Computed values

Calculations on a Ga atom (bonded to 4 O; 2.98 Å from the defect) at an O vacancy holding one H (charge +1; as H on metal; the missing O was bonded to 2 In and 1 Ga; nearest metals Ga at 1.9 Å, In at 2.2 Å, In at 2.4 Å, Ga at 3.0 Å and Ga at 3.4 Å) in amorphous In-Ga-O with In:Ga = 1:2 with HSE06 on r2SCAN geometries (remark: such values missed their lab check; a learned potential made the glass; the sign means little, as η is near 1) yield a C_Q(⁷¹Ga) of -14.2 MHz.

Calculations on a Ga atom (with a share of the trapped electrons; neighbours O at 1.86, 1.90 and 1.99 Å; nearest metal In at 2.55 Å; 1.61 Å from the defect) at an O vacancy (charge 0; the missing O was bonded to 1 In and 2 Ga; nearest metals Ga at 1.6 Å, In at 2.2 Å, Ga at 3.1 Å, Ga at 3.7 Å and In at 3.8 Å) in amorphous In-Ga-O with In:Ga = 1:1 with HSE06 on r2SCAN geometries (remark: such values missed their lab check; a learned potential made the glass) yield a C_Q(⁷¹Ga) of -25.1 MHz and an EFG asymmetry parameter η of 0.54.

With r2SCAN meta-GGA, we obtain for a Ga atom (bonded to 5 O at 1.84 to 2.15 Å) (the lower in coupling of 2 such) in amorphous InGaZnO4 (cooled at 270 K/ps) (defect-free, quenched sample 3) (remark: such values missed their lab check; a learned potential made the glass) a C_Q(⁷¹Ga) of -16.3 MHz and an EFG asymmetry parameter η of 0.31.

With HSE06 on r2SCAN geometries, we obtain for a Ga atom (neighbours O at 1.83, 1.87 and 1.88 Å; H at 1.54 Å; nearest metal In at 3.22 Å; 1.54 Å from the defect) at interstitial H (charge -1; as H on metal; nearest metals Ga at 1.5 Å, Ga at 2.6 Å, Ga at 2.9 Å, In at 2.9 Å and In at 3.3 Å) in amorphous In-Ga-O with In:Ga = 2:1 (remark: such values missed their lab check; a learned potential made the glass; usually not the lowest form at this charge; includes a lasting rearrangement of the glass; the sign means little, as η is near 1) a C_Q(⁷¹Ga) of -23.1 MHz and an EFG asymmetry parameter η of 0.90.

Calculations on a Ga atom (bonded to 4 O; 3.42 Å from the defect) at an O vacancy (charge +2; the missing O was bonded to 1 In and 3 Zn; nearest metals Zn at 2.4 Å, Zn at 2.4 Å, Zn at 2.4 Å, In at 2.6 Å and Zn at 3.1 Å) in amorphous multicomponent oxide with In, Ga and Zn cations in a mole ratio of 1:1:4 with r2SCAN meta-GGA (remark: such values missed their lab check; a learned potential made the glass; includes a lasting rearrangement of the glass) yield a C_Q(⁷¹Ga) of 15.7 MHz and an EFG asymmetry parameter η of 0.15.

Calculations on a Ga atom (bonded to 4 O at 1.80 to 1.88 Å) in amorphous In-Ga-Zn oxide (In:Ga:Zn = 2:3:1) (defect-free, quenched sample 1) with HSE06 on r2SCAN geometries (remark: such values missed their lab check; a learned potential made the glass) yield a C_Q(⁷¹Ga) of 19.6 MHz.

With r2SCAN meta-GGA, we obtain for a Ga atom (bonded to 4 O; 3.98 Å from the defect) at interstitial H (charge -1; as H on metal; nearest metals Ga at 1.5 Å, Zn at 2.5 Å, In at 2.5 Å, Ga at 3.0 Å and Zn at 3.4 Å) in amorphous In-Ga-Zn oxide (In:Ga:Zn = 1:3:2) (remark: such values missed their lab check; a learned potential made the glass; usually not the lowest form at this charge) a C_Q(⁷¹Ga) of -15.3 MHz and an EFG asymmetry parameter η of 0.28.

With HSE06 on r2SCAN geometries, we obtain for a Ga atom (bonded to 4 O; 2.67 Å from the defect) at interstitial H (charge -1; as H on metal; nearest metals In at 1.8 Å, Ga at 2.3 Å, Ga at 2.7 Å, Zn at 2.8 Å and Zn at 3.0 Å) in amorphous multicomponent oxide with In, Ga and Zn cations in a mole ratio of 4:2:3 (remark: such values missed their lab check; a learned potential made the glass; usually not the lowest form at this charge) a C_Q(⁷¹Ga) of -12.1 MHz.